DFT results

With rev-vdW-DF2, we obtain for H_Zr in ZrSi2(021) (Si-terminated, site depth 1.1 Å) (axes c < a < b, H sits at the side of the vacancy, whose formation is included) (remark: metastable, as the impurity lies lower away from the site) a z(H) − z(top atoms of clean surface) of -1.17 Å, a distance of H from the ideal lattice position of 1.81 Å, a minimum H–Si interatomic distance of 1.60 Å, a net Bader charge of H of -0.56 e and a maximal displacement magnitude among host atoms of 0.21 Å.
Calculations on subsurface interstitial H under the Ni-terminated δ-Ni2Si(100) surface (axes b < a < c, the most weakly bound atom of an adsorbed layer of 9.6 H atoms/nm² (5 per cell), with the others left on the surface, most stable site up to 2.15 Å deep) with rev-vdW-DF2 yield a z(H) − z(top atoms of clean surface) of -1.54 Å, a minimum H–Ni interatomic distance of 1.67 Å, a minimum H–Si interatomic distance of 1.94 Å, a r(H···H) to the closest other H in the layer of 2.50 Å and a net Bader charge of H of -0.20 e.